* SrSn3Te4 (space group P4/mmm), (112) surface: r²SCAN+rVV10 specific surface energy 0.4 J/m^2
* Zn₂GeSe₄ (space group I-4, No. 82), (101) surface plane: r²SCAN+rVV10 (remark: may be polar) specific surface energy 0.8 J/m^2
* TaNi₄P₂ (space group P4₂/mnm, No. 136), (310) surface plane, no spin: r2SCAN meta-GGA specific surface energy 2.0 J/m^2
* Pr4SnBi2 (space group I-42d), (100) surface: r²SCAN+rVV10 specific surface energy 1.0 J/m^2